DFT results

We ran r2SCAN+rVV10 on TiSe₂ (R3̄m) and found that its ⟨V_Bader⟩(Ti) is 9.5 Å³ and its ⟨V_Bader⟩(Se) is 29.3 Å³.
We ran r²SCAN on Li2HPO4 (Pmn21) and found that its ⟨V_Bader⟩(Li) is 3.1 Å³, its ⟨V_Bader⟩(H) is 2.2 Å³, its ⟨V_Bader⟩(P) is 2.8 Å³ and its ⟨V_Bader⟩(O) is 16.9 Å³.
We ran r2SCAN+rVV10 on BaAl3Br12 (R3c) and found that its ⟨V_Bader⟩(Ba) is 26.5 Å³, its ⟨V_Bader⟩(Al) is 5.3 Å³ and its ⟨V_Bader⟩(Br) is 41.1 Å³.
We ran r²SCAN on Sr2Au4GeSi3 (P-4m2) and found that its ⟨V_Bader⟩(Sr) is 18.0 Å³, its ⟨V_Bader⟩(Au) is 24.8 Å³, its ⟨V_Bader⟩(Ge) is 18.2 Å³ and its ⟨V_Bader⟩(Si) is 16.8 Å³.
When Rb₃CaMg₂F₉ (P3̄m1) is calculated with r²SCAN, the ⟨V_Bader⟩(Rb) is 22.5 Å³, the ⟨V_Bader⟩(Ca) is 11.1 Å³, the ⟨V_Bader⟩(Mg) is 4.6 Å³ and the ⟨V_Bader⟩(F) is 14.6 Å³.
We ran r2SCAN+rVV10 on Ta₂NbSe₂S₄ (P3m1) and found that its ⟨V_Bader⟩(Ta) is 12.8 Å³, its ⟨V_Bader⟩(Nb) is 13.5 Å³, its ⟨V_Bader⟩(Se) is 27.0 Å³ and its ⟨V_Bader⟩(S) is 24.4 Å³.
When Tl₃PbIn₃I₈ (R3̄m) is calculated with r2SCAN+rVV10, the ⟨V_Bader⟩(Tl) is 33.7 Å³, the ⟨V_Bader⟩(Pb) is 27.4 Å³, the ⟨V_Bader⟩(In) is 32.1 Å³ and the ⟨V_Bader⟩(I) is 50.6 Å³.
When Sr₃Pd₂Sn₃ (Cmcm) is calculated with r²SCAN, the ⟨V_Bader⟩(Sr) is 20.7 Å³, the ⟨V_Bader⟩(Pd) is 27.8 Å³ and the ⟨V_Bader⟩(Sn) is 34.2 Å³.
When Ca₃Au₈Sb₃ (C2/m) is calculated with r²SCAN, the ⟨V_Bader⟩(Ca) is 14.4 Å³, the ⟨V_Bader⟩(Au) is 24.4 Å³ and the ⟨V_Bader⟩(Sb) is 25.1 Å³.
When LuNiAl₄ (Cmcm) is calculated with r²SCAN, the ⟨V_Bader⟩(Lu) is 15.4 Å³, the ⟨V_Bader⟩(Ni) is 27.6 Å³ and the ⟨V_Bader⟩(Al) is 14.0 Å³.
We ran r²SCAN on ZrIrZn (Cmcm) and found that its ⟨V_Bader⟩(Zr) is 13.5 Å³, its ⟨V_Bader⟩(Ir) is 24.1 Å³ and its ⟨V_Bader⟩(Zn) is 13.5 Å³.
We ran r²SCAN on YSbO₂S (P2₁/m) and found that its ⟨V_Bader⟩(Y) is 13.2 Å³, its ⟨V_Bader⟩(Sb) is 19.6 Å³, its ⟨V_Bader⟩(O) is 13.2 Å³ and its ⟨V_Bader⟩(S) is 30.0 Å³.
We ran r²SCAN on Li6B4O9 (P21/c) and found that its ⟨V_Bader⟩(Li) is 3.0 Å³, its ⟨V_Bader⟩(B) is 1.6 Å³ and its ⟨V_Bader⟩(O) is 16.8 Å³.
We ran r²SCAN on Mg5In2Ga5 (C2/m) and found that its ⟨V_Bader⟩(Mg) is 7.4 Å³, its ⟨V_Bader⟩(In) is 35.4 Å³ and its ⟨V_Bader⟩(Ga) is 26.7 Å³.
We ran r2SCAN+rVV10 on Ba₅P₉ (Fdd2) and found that its ⟨V_Bader⟩(Ba) is 27.4 Å³ and its ⟨V_Bader⟩(P) is 27.2 Å³.
We ran r²SCAN on Ni9Zn2Al (P4/mmm) and found that its ⟨V_Bader⟩(Ni) is 11.8 Å³, its ⟨V_Bader⟩(Zn) is 10.4 Å³ and its ⟨V_Bader⟩(Al) is 4.9 Å³.
We ran r²SCAN on Na₃CrZr₂S₆ (C2/m) and found that its ⟨V_Bader⟩(Na) is 8.9 Å³, its ⟨V_Bader⟩(Cr) is 11.3 Å³, its ⟨V_Bader⟩(Zr) is 13.0 Å³ and its ⟨V_Bader⟩(S) is 28.8 Å³.
We ran r2SCAN+rVV10 on KHg₅Br₁₁ (C2/m) and found that its ⟨V_Bader⟩(K) is 24.1 Å³, its ⟨V_Bader⟩(Hg) is 23.7 Å³ and its ⟨V_Bader⟩(Br) is 35.2 Å³.
We ran r²SCAN on MgCuIn₂ (P4mm) and found that its ⟨V_Bader⟩(Mg) is 7.1 Å³, its ⟨V_Bader⟩(Cu) is 22.5 Å³ and its ⟨V_Bader⟩(In) is 25.8 Å³.
When Sc4Ru5Sn (P4/mmm) is calculated with r²SCAN, the ⟨V_Bader⟩(Sc) is 10.0 Å³, the ⟨V_Bader⟩(Ru) is 21.5 Å³ and the ⟨V_Bader⟩(Sn) is 15.6 Å³.
When Ga27As25N2 (R3m) is calculated with r²SCAN, the ⟨V_Bader⟩(Ga) is 16.1 Å³, the ⟨V_Bader⟩(As) is 28.3 Å³ and the ⟨V_Bader⟩(N) is 16.5 Å³.
We ran r2SCAN+rVV10 on C₁₃H₉N₄S₃ (P1̄) and found that its ⟨V_Bader⟩(C) is 9.2 Å³, its ⟨V_Bader⟩(H) is 6.5 Å³, its ⟨V_Bader⟩(N) is 14.1 Å³ and its ⟨V_Bader⟩(S) is 23.6 Å³.
When Pr₃Sn (Pm3̄m) is calculated with r²SCAN, the ⟨V_Bader⟩(Pr) is 27.7 Å³ and the ⟨V_Bader⟩(Sn) is 41.3 Å³.
When Sr₂PdGa₁₀ (I4/mmm) is calculated with r²SCAN, the ⟨V_Bader⟩(Sr) is 19.2 Å³, the ⟨V_Bader⟩(Pd) is 20.3 Å³ and the ⟨V_Bader⟩(Ga) is 20.1 Å³.
We ran r²SCAN on RbMnAtO₆ (P312) and found that its ⟨V_Bader⟩(Rb) is 27.2 Å³, its ⟨V_Bader⟩(Mn) is 6.7 Å³, its ⟨V_Bader⟩(At) is 12.0 Å³ and its ⟨V_Bader⟩(O) is 15.8 Å³.
When YRuPdGe₂ (I4̄m2) is calculated with r²SCAN, the ⟨V_Bader⟩(Y) is 15.7 Å³, the ⟨V_Bader⟩(Ru) is 19.1 Å³, the ⟨V_Bader⟩(Pd) is 18.5 Å³ and the ⟨V_Bader⟩(Ge) is 17.6 Å³.
We ran r²SCAN on Ca₈NiAg₂ (C2/m) and found that its ⟨V_Bader⟩(Ca) is 24.8 Å³, its ⟨V_Bader⟩(Ni) is 49.5 Å³ and its ⟨V_Bader⟩(Ag) is 57.6 Å³.
When HfZn16 (Cmcm) is calculated with r²SCAN, the ⟨V_Bader⟩(Hf) is 14.5 Å³ and the ⟨V_Bader⟩(Zn) is 14.8 Å³.
We ran r²SCAN on Ti₂RuPt (Cmcm) and found that its ⟨V_Bader⟩(Ti) is 9.3 Å³, its ⟨V_Bader⟩(Ru) is 19.1 Å³ and its ⟨V_Bader⟩(Pt) is 22.6 Å³.
We ran r²SCAN on LaY₂Ga (P4/mmm) and found that its ⟨V_Bader⟩(La) is 37.7 Å³, its ⟨V_Bader⟩(Y) is 22.7 Å³ and its ⟨V_Bader⟩(Ga) is 32.7 Å³.
We ran r2SCAN+rVV10 on Cs₂TlIrBr₆ (Fm3̄m) and found that its ⟨V_Bader⟩(Cs) is 40.3 Å³, its ⟨V_Bader⟩(Tl) is 27.3 Å³, its ⟨V_Bader⟩(Ir) is 16.5 Å³ and its ⟨V_Bader⟩(Br) is 36.1 Å³.
We ran r2SCAN+rVV10 on Ba₂Zn (I4/mmm) and found that its ⟨V_Bader⟩(Ba) is 41.7 Å³ and its ⟨V_Bader⟩(Zn) is 43.8 Å³.